First-principles data

Q: What does HSE06 ΔSCF give for an O atom (bonded to 2 Zn at 1.97 to 2.04 Å, 1 Hf at 2.09 Å and 1 In at 2.17 Å; 2.1 Å from the defect's centre; 1.2 Å into the amorphous In3GaZn2O8 from the interface) at an O vacancy with added NH (charge +6; 0.7 Å into the amorphous In3GaZn2O8 from the interface) in a stack of all-amorphous HfO₂-on-In₃GaZn₂O₈ stack (remark: atoms' shifts narrowly missed their lab check; one small model of the interface; includes a wider rearrangement of the stack; atoms move off their sites; the passivant doesn't stay bonded at the defect; a lower structure may be missing)?
A: The O 1s XPS peak shift toward higher binding energy from the average position inside the amorphous In₃GaZn₂O₈ before the defect is introduced is 0.44 eV.

Q: What does r2SCAN ΔSCF on r2SCAN+rVV10 geometries give for an O atom (bonded to H and O, and to Ti of the surface) of intact adsorbed H2O2 on hydroxylated anatase TiO2(001), with 4.7 terminal OH per nm² (coverage 0.78 per nm²) (remark: not checked against measurements; the real surface's full reconstruction is left out; less sure, as electrons probably drifted into a level that the hole pulls down)?
A: The ΔBE(O 1s) vs. O bonded to H and O in H₂O₂(g) is -0.64 eV and the O 1s final-state shift referenced to the O bonded to O and H in H₂O₂(g) is -2.28 eV.

Q: What does LAK ΔSCF on r2SCAN geometries give for an O atom (neighbours Zn at 1.91 Å (which has 4 O), Zn at 1.93 Å (4 O), In at 2.15 Å (4 O); 3.33 Å from the defect) at an O vacancy holding one H (charge -1; as H on metal; the missing O was bonded to 3 In and 1 Zn; nearest metals In at 1.6 Å, In at 2.0 Å, Zn at 2.3 Å, In at 2.7 Å and In at 3.6 Å) in amorphous In-Zn oxide (In:Zn = 1:3) (remark: not checked against measurements; a learned potential made the glass; it may ionize in a larger cell; metals trap two of the electrons, and in HSE06 such forms are almost never as stable as charge +1; without the cell's charged background, about 0.2 eV higher per unit of positive charge)?
A: The O 1s XPS binding energy shift vs. the mean over O atoms in the defect-free film is -1.44 eV.

Q: What does r2SCAN ΔSCF give for a vacancy–H defect pair (V_O–Hᵢ) in hexagonal La₂O₃ (charge +1, on the O site with 6 La at 2.73 Å, atom: O with 4 La at 2.31 to 2.45 Å, 5.1 Å from the defect) (remark: such values missed their lab check; the H fills the vacancy)?
A: The O 1s core-level shift relative to the same site in the perfect crystal is 0.20 eV, the O 1s BE shift referenced to the mean over O sites in the pristine host is 0.33 eV, the initial-state O 1s binding-energy shift with respect to the corresponding site in the pristine crystal is 0.19 eV and the final-state term of the O 1s CLS (referenced to the equivalent site in the defect-free bulk) is 0.01 eV.

Q: What does HSE06 ΔSCF on HSE06+D3(BJ) geometries give for an O atom (bonded to 3 Hf at 1.99 to 2.08 Å; 4.4 Å from the defect's centre; 4.1 Å into the amorphous HfO2 from the other interface) at an O vacancy (charge 0; 6.2 Å into the amorphous HfO2 from the interface) in a stack of a-HfO₂ on monolayer WS₂ (remark: atoms' shifts narrowly missed their lab check; one small model of the interface)?
A: The O 1s core-level shift (CLS) referenced to the same atom in the defect-free cell is -0.04 eV.

Q: What does LAK ΔSCF on r2SCAN geometries give for an O atom (neighbours Zn at 1.95 Å (which has 5 O), In at 2.17 Å (5 O), In at 2.20 Å (5 O), In at 2.29 Å (7 O); 2.58 Å from the defect) at interstitial H (charge -1; as H on metal; nearest metals Zn at 1.7 Å, In at 1.9 Å, In at 3.1 Å, Zn at 3.2 Å and In at 3.2 Å) in amorphous In-Ga-Zn oxide (In:Ga:Zn = 4:1:1) (remark: not checked against measurements; a learned potential made the glass; usually not the lowest form at this charge; without the cell's charged background, about 0.2 eV higher per unit of positive charge)?
A: The O 1s XPS binding energy shift vs. the mean over O atoms in the defect-free film is -0.68 eV.

Q: What does HSE06 ΔSCF on r2SCAN geometries give for a hydroxyl's O at interstitial H (charge -1; with two electrons trapped on metals) in amorphous Ga-Zn oxide (Ga:Zn = 1:2) (remark: a learned potential made the glass; without the cell's charged background, about 0.2 eV higher per unit of positive charge; some sites may ionize in a larger cell; some sites aren't minima in HSE06; most sites include a lasting rearrangement of the glass; most sites are probably less stable than at charge +1)?
A: The O 1s ⟨ΔEb⟩ over the 6 sites with bonds to 2 Zn (zero at the mean O binding energy of the film without defects) is 0.43 eV and the O 1s ⟨ΔEb⟩ over the 8 sites with bonds to 3 Zn (zero at the mean O binding energy of the film without defects) is 0.97 eV.

Task: estimate the r2SCAN ΔSCF on r2SCAN+rVV10 geometries result for an O atom (bonded to 3 Ta of the surface; one of 2 alike) of reacted MoO2Cl2 (split into ClMo (on Ta), 2 × O (on Ta) and Cl (on Ta)) on bare θ-TaN(0001), ending in Ta (surface concentration Γ = 1.12 nm⁻²) (remark: not checked against measurements; the surface is metastable, as it has a lower form; other products may be lower).
Answer: O 1s BE shift (after adding the work function of the surface without adsorbates, reference: O attached to Mo in MoO₂Cl₂ vapor) -2.87 eV, O 1s BE shift, initial-state part (adsorbate-free surface WF added, reference: O bonded to Mo in gas-phase MoO₂Cl₂) -0.39 eV and O 1s BE shift due to final-state effects, referenced to O bound to Mo in MoO₂Cl₂ vapor (WF of the adsorbate-free surface added to the BE) -2.48 eV

Task: estimate the HSE06 ΔSCF result for an added O atom (bonded to 1 O at 1.46 Å, 1 Hf at 2.10 Å and 1 Zn at 2.18 Å; 0.5 Å into the amorphous HfO2 from the interface) at interstitial O (charge 0; 0.5 Å into the amorphous HfO2 from the interface) in a stack of amorphous HfO2 on amorphous InGaZnO4 (remark: atoms' shifts narrowly missed their lab check; one small model of the interface).
Answer: O 1s XPS peak shift toward higher binding energy from the average position inside the amorphous HfO₂ before the defect is introduced 2.33 eV

Task: estimate the PBEsol ΔSCF on HSE06 geometries result for an O atom (bonded to 2 Si at 1.60 to 1.61 Å with an angle of 164°; 3.5 Å from the defect's centre; 0.6 Å into the amorphous Si4O5N2 from the interface) at a Si dangling bond (backed by three Si, a model of the Pb1 centre) with added SH (charge 0; 0.4 Å into the Si from the interface) in a stack of Si₄O₅N₂/Si(001) interface (remark: atoms' shifts narrowly missed their lab check; one small model of the interface).
Answer: O 1s core-level shift (CLS) referenced to the same atom in the defect-free cell 0.10 eV, initial-state contribution to the O 1s core-level shift relative to the same atom without the defect 0.13 eV and final-state component of the O 1s CLS vs. the same atom in the defect-free cell -0.03 eV

Q: What does HSE06 ΔSCF give for an O atom (bonded to 1 Ge at 1.77 Å and 2 Hf at 2.24 to 2.40 Å; 3.7 Å from the defect's centre; 0.8 Å into the amorphous HfO2 from the interface) at a Ge dangling bond (backed by three Ge) with added F (charge 0; at the interface) in a stack of HfO2 on Ge(001) (remark: atoms' shifts narrowly missed their lab check; one small model of the interface)?
A: The O 1s core-level shift (CLS) referenced to the same atom in the defect-free cell is -0.10 eV.

Q: What does HSE06 ΔSCF on r2SCAN+rVV10 geometries give for an O atom (in C8H20HfO4; bonded to C and Hf, and to Si of the surface) of reacted Hf(OEt)4 (split into C6H15HfO3 (on O) and C2H5O (on Si)) on a-SiO₂ with OH coverage of 4.1 nm⁻² (surface concentration Γ = 0.34 nm⁻²) (remark: not checked against measurements; one small patch, and a learned potential made the glass; the surface is metastable, as it has a lower form; other products may be lower)?
A: The core-level O 1s binding-energy shift (relative to O bonded to C and Hf in gaseous Hf(OEt)4, a mean over 4 such atoms) is 1.72 eV.

Task: estimate the PBEsol ΔSCF on HSE06 geometries result for an O atom (bonded to 2 Si at 1.63 Å with an angle of 128°; 1.5 Å from the defect's centre; 1.8 Å into the amorphous SiO2 from the interface) at a regular Si-Si bond with added 2 F (charge 0; 1.1 Å into the amorphous SiO2 from the interface) in a stack of SiO₂/Si(001) interface (remark: atoms' shifts narrowly missed their lab check; one small model of the interface; atoms move off their sites).
Answer: O 1s XPS peak shift toward higher binding energy from the average position inside the amorphous SiO₂ before the defect is introduced -0.30 eV, initial-state contribution to the O 1s core-level shift relative to the mean line position inside defect-free amorphous SiO₂ 0.03 eV and core-hole screening part of the oxygen 1s XPS peak shift from the mean position inside the defect-free amorphous SiO₂ layer -0.33 eV

Q: What does PBEsol ΔSCF on r2SCAN+rVV10 geometries give for an O atom (in HO2Ru; bonded to Ru, and to 2 Si of the surface) of reacted RuO4 (split into HORu (with H from the slab, on C) and 3 × O (on Si)) on Si(111), with one CH3 on each top Si atom (coverage 0.87 per nm²) (remark: not checked against measurements; other products may be lower)?
A: The O 1s XPS chemical shift referenced to the O atom bonded to Ru in the free RuO₄ molecule is -3.53 eV.

Task: estimate the r2SCAN ΔSCF on HSE06 geometries result for an O atom (bonded to 1 Si at 1.60 Å and 2 Hf at 2.24 to 2.27 Å; 3.6 Å from the defect's centre; at the interface) at interstitial H (charge +1; 3.3 Å into the amorphous SiO2 from the interface) in a stack of monoclinic HfO₂(001)/amorphous SiO₂ stack (remark: atoms' shifts narrowly missed their lab check; one small model of the interface).
Answer: O 1s binding energy shift with respect to the average peak position within the monoclinic HfO₂ without the defect 1.88 eV

Q: What does PBEsol ΔSCF on r2SCAN geometries give for Hf on Al's site next to a vacancy of Al in α-Al2O3 (R-3c) (charge -2, atom: O with 2 Al at 1.75 to 1.85 Å and 1 Hf at 1.89 Å, 1.9 Å from the defect) (remark: such values missed their lab check)?
A: The ΔEB(O 1s) relative to the perfect crystal is -1.13 eV.

Q: What does LAK ΔSCF on r2SCAN geometries give for an O atom (neighbours Ga at 1.93 Å (which has 4 O), Ga at 2.01 Å (4 O), Zn at 2.10 Å (4 O), Zn at 2.12 Å (4 O); 2.54 Å from the defect) at an O vacancy (charge +2; the missing O was bonded to 2 Ga and 1 Zn; nearest metals Ga at 2.0 Å, Ga at 2.4 Å, Zn at 2.9 Å, Ga at 3.0 Å and Zn at 3.7 Å) in a-Ga-Zn-O (cation ratio Ga:Zn = 2:1) (remark: not checked against measurements; a learned potential made the glass; includes a lasting rearrangement of the glass; without the cell's charged background, about 0.2 eV higher per unit of positive charge)?
A: The O 1s XPS binding energy shift vs. the mean over O atoms in the defect-free film is 1.13 eV.

Q: What does r2SCAN ΔSCF on r2SCAN+rVV10 geometries give for an O atom (in C2F3O2; bonded to C, and to Y of the surface) of the adsorbed product of the step OH* + CF3COOH → O2CCF3* + H2O on surface-hydroxylated bixbyite-structured Y₂O₃(111) bearing 3.1 bridge-bonded OH per nm² (surface concentration Γ = 0.52 nm⁻²) (remark: not checked against measurements; the product may have lower forms; less sure, as electrons probably drifted into a level that the hole pulls down)?
A: The O 1s XPS chemical shift referenced to the O atom bonded to C in the free CF₃COOH molecule is -2.98 eV and the final-state component ΔE_final of the O 1s shift from O bonded to C in CF₃COOH gas is -1.77 eV.

Task: estimate the HSE06 ΔSCF on r2SCAN geometries result for an O atom (of a hydroxyl; neighbours Zn at 1.93 Å (which has 4 O), Zn at 2.19 Å (5 O), In at 2.44 Å (6 O); H at 0.986 Å; 0.99 Å from the defect) at interstitial H (charge -1; as a hydroxyl; nearest metals Zn at 2.5 Å, Zn at 2.6 Å, In at 2.7 Å, In at 2.8 Å and In at 2.9 Å) in a-In-Zn-O (cation ratio In:Zn = 2:1) (remark: a learned potential made the glass; metals trap two of the electrons, and in HSE06 such forms are almost never as stable as charge +1; includes a lasting rearrangement of the glass; without the cell's charged background, about 0.2 eV higher per unit of positive charge).
Answer: O 1s XPS binding energy shift vs. the mean over O atoms in the defect-free film 0.50 eV

Q: What does HSE06 ΔSCF give for an O atom (bonded to 3 Zr at 2.02 to 2.20 Å; 2.1 Å from the defect's centre; 5.1 Å into the amorphous Hf0.5Zr0.5O2 from the interface) at an O vacancy (charge +2; 5.6 Å into the amorphous Hf0.5Zr0.5O2 from the interface) in a stack of amorphous Hf0.5Zr0.5O2 on amorphous SiO2 (remark: atoms' shifts narrowly missed their lab check; one small model of the interface; includes a wider rearrangement of the stack)?
A: The O 1s XPS peak shift toward higher binding energy from the average position inside the amorphous Hf₀.₅Zr₀.₅O₂ before the defect is introduced is 0.33 eV.

Task: estimate the r2SCAN ΔSCF on r2SCAN+rVV10 geometries result for an O atom (bonded to H and C, and to Zn of the surface; donating an H bond to S) of intact adsorbed EtOH on bare zinc-blende ZnS(110) (surface concentration Γ = 0.82 nm⁻²) (remark: not checked against measurements).
Answer: O 1s XPS binding-energy shift relative to O bonded to H and C in gaseous ethanol -0.09 eV, initial-state part of the O 1s shift (relative to O bonded to H and C in gaseous EtOH) 2.04 eV and final-state (screening) part of the O 1s shift (relative to O bonded to H and C in gaseous EtOH) -2.13 eV

Q: What does HSE06 ΔSCF on r2SCAN geometries give for a hydroxyl's O at interstitial H (charge +1) in a-In-Zn-O (cation ratio In:Zn = 1:2) (remark: a learned potential made the glass; without the cell's charged background, about 0.2 eV higher per unit of positive charge; some sites aren't minima in HSE06; some sites include a lasting rearrangement of the glass)?
A: The O 1s ⟨ΔEb⟩ over the 6 sites with bonds to 3 Zn (zero at the mean O binding energy of the film without defects) is 1.56 eV.

Task: estimate the PBEsol ΔSCF on r2SCAN geometries result for an O atom (bonded to 4 Hf at 2.12 to 2.29 Å; 4.0 Å from the defect's centre; 4.1 Å into the monoclinic HfO2(010) from the electrode's outer plane) at N on O's site (1.5 Å outside the electrode's outer plane) in a stack of m-HfO₂(010) between W(110) electrodes (remark: atoms' shifts narrowly missed their lab check; one small model of the interface; atoms move off their sites; the shift's zero is unsure by a few tenths of an eV).
Answer: binding-energy shift of the O 1s photoelectron line from its mean position in defect-free m-HfO₂(010) at 3–5.5 Å from the metal 0.45 eV, initial-state binding-energy shift ΔE_init of O 1s w.r.t. the site average in pristine m-HfO₂(010) at a distance of 3 to 5.5 Å from the metal 0.51 eV and O 1s final-state shift relative to the mean line of defect-free monoclinic HfO₂(010) between 3 and 5.5 Å from the metal -0.06 eV

Q: What does r2SCAN ΔSCF on HSE06 geometries give for an O atom (bonded to 2 Si at 1.60 to 1.64 Å with an angle of 156°; 2.4 Å from the defect's centre; 1.5 Å into the amorphous SiO2 from the interface at the N face (000-1) of GaN) at interstitial H (charge +1; 0.1 Å into the amorphous SiO2 from the interface at the N face (000-1) of GaN) in a stack of SiO₂ on the polar planes of GaN (remark: atoms' shifts narrowly missed their lab check; one small model of the interface)?
A: The O 1s XPS peak shift toward higher binding energy from the average position inside the amorphous SiO₂ before the defect is introduced is 1.03 eV.

Task: estimate the LAK ΔSCF on r2SCAN geometries result for an O atom (neighbours Zn at 1.94 Å (which has 4 O), In at 2.13 Å (5 O), In at 2.24 Å (5 O), In at 2.24 Å (6 O)) in a-In-Zn-O (cation ratio In:Zn = 1:1) (melt-quench model no. 6, without defects) (remark: not checked against measurements; a learned potential made the glass).
Answer: O 1s XPS binding energy shift vs. the mean over O atoms in the defect-free film 0.36 eV

Task: estimate the HSE06 ΔSCF on r2SCAN+rVV10 geometries result for an O atom (bonded to 2 H, and to Ga of the surface) of intact adsorbed H2O on bare GaAs(110) (coverage 0.74 per nm²) (remark: not checked against measurements).
Answer: O 1s binding energy shift relative to O bonded to 2 H in gas-phase H₂O -1.33 eV

Task: estimate the LAK ΔSCF on r2SCAN geometries result for an O atom (neighbours In at 2.06 Å (which has 4 O), In at 2.07 Å (4 O), In at 2.17 Å (6 O); 2.48 Å from the defect) at an O vacancy (charge +2; the missing O was bonded to 3 In; nearest metals In at 2.1 Å, In at 2.2 Å, In at 2.4 Å, Ga at 3.2 Å and In at 3.3 Å) in amorphous InGaZnO4 (remark: not checked against measurements; a learned potential made the glass; without the cell's charged background, about 0.2 eV higher per unit of positive charge).
Answer: O 1s XPS binding energy shift vs. the mean over O atoms in the defect-free film 0.24 eV

Q: What does LAK ΔSCF on r2SCAN geometries give for an O atom (of a hydroxyl; neighbours Ga at 2.04 Å (which has 5 O), Zn at 2.17 Å (6 O), In at 2.36 Å (5 O); H at 0.972 Å; 0.97 Å from the defect) at interstitial H (charge +1; as a hydroxyl; nearest metals Ga at 2.5 Å, In at 2.5 Å, Ga at 2.8 Å, Zn at 2.9 Å and In at 2.9 Å) in amorphous In-Ga-Zn-O (In:Ga:Zn = 2:1:3) (remark: a learned potential made the glass; without the cell's charged background, about 0.2 eV higher per unit of positive charge)?
A: The O 1s XPS binding energy shift vs. the mean over O atoms in the defect-free film is 1.74 eV.

Q: What does r2SCAN ΔSCF give for an O atom (bonded to 1 Ti at 1.92 Å and 2 Zr at 2.02 to 2.27 Å; 2.8 Å from the defect's centre; 2.1 Å into the monoclinic ZrO2(010) from the electrode's outer plane) at C on N's site (in the electrode's outer plane) in a stack of metal-insulator-metal stack of monoclinic (010) ZrO₂ with (001) TiN electrodes and an additional oxygen dose of 5.5 × 10¹⁴ atoms/cm² (remark: atoms' shifts narrowly missed their lab check; one small model of the interface; the shift's zero is unsure by a few tenths of an eV)?
A: The binding-energy shift of the O 1s photoelectron line from its mean position in defect-free m-ZrO₂(010) at 3–5.5 Å from the metal is -0.60 eV.

Q: What does LAK ΔSCF on r2SCAN geometries give for an O atom (neighbours Ga at 1.79 Å (which has 4 O), Ga at 1.92 Å (4 O), In at 2.10 Å (6 O); 3.71 Å from the defect) at an O vacancy holding one H (charge -1; as H on metal; the missing O was bonded to 1 In and 2 Ga; nearest metals Ga at 1.9 Å, Ga at 1.9 Å, Zn at 3.0 Å, Ga at 3.1 Å and Ga at 3.2 Å) in amorphous In-Ga-Zn-O (In:Ga:Zn = 1:2:1) (remark: not checked against measurements; a learned potential made the glass; it may ionize in a larger cell; metals trap two of the electrons, and in HSE06 such forms are almost never as stable as charge +1; includes a lasting rearrangement of the glass; without the cell's charged background, about 0.2 eV higher per unit of positive charge)?
A: The O 1s XPS binding energy shift vs. the mean over O atoms in the defect-free film is -0.46 eV.

Task: estimate the HSE06 ΔSCF on r2SCAN geometries result for an O atom (neighbours Ga at 1.83 Å (which has 4 O), Ga at 1.92 Å (4 O), Zn at 1.98 Å (4 O); 2.48 Å from the defect) at an O vacancy holding one H (charge +1; as H on metal; the missing O was bonded to 3 Ga; nearest metals Ga at 1.8 Å, Ga at 2.3 Å, Ga at 3.1 Å, Zn at 3.1 Å and Ga at 3.5 Å) in a-Ga-Zn-O (cation ratio Ga:Zn = 5:1) (remark: not checked against measurements; a learned potential made the glass; without the cell's charged background, about 0.2 eV higher per unit of positive charge).
Answer: O 1s XPS binding energy shift vs. the mean over O atoms in the defect-free film 0.21 eV

Q: What does HSE06 ΔSCF on r2SCAN geometries give for an O atom (neighbours In at 2.12 Å (which has 6 O), In at 2.15 Å (3 O), In at 2.19 Å (6 O); 3.67 Å from the defect) at an O vacancy (charge 0; the missing O was bonded to 4 In; nearest metals In at 1.8 Å, In at 2.1 Å, In at 2.3 Å, In at 2.7 Å and Ga at 3.7 Å) in a-In-Ga-O (cation ratio In:Ga = 2:1) (remark: not checked against measurements; a learned potential made the glass)?
A: The O 1s XPS binding energy shift vs. the mean over O atoms in the defect-free film is -0.40 eV.